{"formula": "monoclinic ordered W0.75Mo0.25Te2", "sg": "Pm", "case": "at 1 gigapascals", "xc": "PBE+D3(BJ)", "density of states within about 0.4 eV of the Fermi level [states/eV per atom]": 0.312}
{"formula": "rhombohedral GdOPZn", "sg": "R-3m", "xc": "DFT-PBEsol", "largest spin moment on one atom [μB]": 6.763}
{"formula": "Zr2N2ClBr", "case": "sheet", "xc": "DFT-PBEsol", "lowest optical phonon at the zone centre (negative if imaginary) [cm⁻¹]": 94.71}
{"formula": "cubic Laves phase Al2Eu", "xc": "DFT-PBEsol", "largest spin moment on one atom [μB]": 6.526}